Simulation summary

| crystal | system | method | remark | ¹⁷O QCC (C_Q) [MHz] | η (EFG) |
|---|---|---|---|---|---|
| InGaZnO₄ (amorphous, low density, 4.75 g/cm³) | O atom (bonded to 1 In, 1 Ga and 1 Zn at 1.84 to 2.09 Å) (the higher in coupling of 2 such), quenched structure 2, no defects | r2SCAN | such values missed their lab check; a learned potential made the glass | 4.38 | 0.46 |